Simulation summary

[GGA-PBEsol] C40 CrSi2 in P6222: heat of formation = -0.47 eV per atom [experiment: formation enthalpy = -80 kJ/mol (298 K)]
[PET-OMat-S (machine-learned potential)] hexagonal In₂VCS in #187: heat of formation = 0.18 eV per atom
[GGA-PBEsol] SiWO5 in Pm: heat of formation = -2.24 eV per atom
[vdW-DF] trigonal GST147: heat of formation = -0.14 eV per atom [experiment: formation enthalpy = -135.32 kJ/mol, or -0.11687 eV/atom (layered tetradymite-like, 298 K, silver-saturated, extrapolated from 455-505 K, EMF of galvanic cells)]
[SCAN] hexagonal CoCu₃ in #194 (remark: doubtful: it includes the strain energy of another functional's geometry): heat of formation = 0.22 eV per atom
[r²SCAN] tetragonal Cu₂KSe₂ in #139 (remark: doubtful: it includes the strain energy of another functional's geometry): heat of formation = -0.64 eV per atom
[SevenNet-0 (machine-learned potential)] tetragonal Cu₂NiPbS₄ in #82: heat of formation = -0.25 eV per atom
[PET-MAD-S 1.6 (machine-learned potential)] orthorhombic ZrWS₂ in #25: heat of formation = -0.87 eV per atom
[MACE-MPA-0 (machine-learned potential)] Ag5PBr2 in R-3m: heat of formation = -0.10 eV per atom
[r²SCAN] orthorhombic LiTa₂O₅ in #62: heat of formation = -2.76 eV per atom
[SCAN] tetragonal CaCo₂Ge₂ in #139 (remark: doubtful: it includes the strain energy of another functional's geometry): heat of formation = -0.47 eV per atom
[AM05] hexagonal Ba₃PbTa₂O₉ in #194 (remark: doubtful: it includes the strain energy of another functional's geometry): heat of formation = -2.82 eV per atom